Calculated properties

[r²SCAN+rVV10] Ba2SrSn2Sb4 [No. 12], (010) facet, 10.7 Å thick layer: ionization energy = 3.30 eV
[HSE06] Li5CuO4, (100) film, about 10 Å thick (on the ordered crystal's own axes), with Na for the outermost Li: ionization energy = 2.85 eV
[SCAN+rVV10] Sn2ZrF8 [No. 12], two-dimensional crystal, 2 monolayers: ionization energy = 6.82 eV
[LDA] Pt3Se4Te2, two-dimensional crystal (remark: doubtful): ionization energy = 5.21 eV
[r²SCAN-L] SrIn2I4 [No. 12], (001) facet, 16.4 Å thick layer: ionization energy = 5.61 eV
[HSE06] cadmium monoxide (CdO), slab model of the (101) surface, thickness ~10 Å, Zn replacing the outermost Cd atoms: ionization energy = 6.60 eV
[EV93] FeAsSe [P21/c], (100) surface, 10.7 Å film: ionization energy = 4.45 eV
[r²SCAN+SOC] GaAl2B2N5 [Imm2], (010) surface, 21.4 Å film: ionization energy = 4.26 eV
[LDA] Li3AlGa2O6 [Cm], (010) surface, 9.2 Å film: ionization energy = 6.27 eV
[HSE06+D3] ZnPSeS2 [No. 12], two-dimensional crystal, 2 monolayers: ionization energy = 6.49 eV
[HSE06] Ga4BP4Sb [R3m], (11-20) surface, 3.8 Å film: ionization energy = 5.72 eV
[r2SCAN] HNiOCl [No. 186], (11-20) facet, 6.6 Å thick layer: ionization energy = 6.79 eV
[HSE06] AgF2 [Pbcn], (010) surface, 5.3 Å film: ionization energy = 8.15 eV
[r2SCAN] In2AlNP2 [No. 44], (100) facet, 9.4 Å thick layer: ionization energy = 5.22 eV
[LDA] avogadrite (KBF4) [Pnma], (001) surface, 10.5 Å film: ionization energy = 9.01 eV
[HSE06] Hg3SeTe2 [Imm2], (010) surface, 6.8 Å film: ionization energy = 5.46 eV
[r2SCAN] alpha-sodium cobalt oxide, (11-20) facet, 4.3 Å thick layer (remark: doubtful: the run may have ended in a false, metastable or unconverged electronic or spin state): ionization energy = 4.57 eV
[HSE06] K4ZnSb2 [R-3m], (11-20) surface, 11.9 Å film: ionization energy = 3.28 eV
[r2SCAN] YAgSSe [No. 166], (0001) facet, 10.9 Å thick layer: ionization energy = 6.41 eV
[MS0] ordered Rb0.2K0.8F [No. 12], (110) facet, 10.8 Å thick layer: ionization energy = 5.47 eV
[LDA] germanium(II) telluride (GeTe), two-dimensional crystal: ionization energy = 4.70 eV
[LDA] CuPt-ordered InGaSb2 [R3m], (11-20) surface, 8.9 Å film: ionization energy = 4.74 eV
[HSE06] pyroxene-type BiGaO3, (001) facet, 9.9 Å thick layer: ionization energy = 5.15 eV
[PBEsol] YGaF6 [Fm-3m], (001) surface, 8.1 Å film: ionization energy = 9.05 eV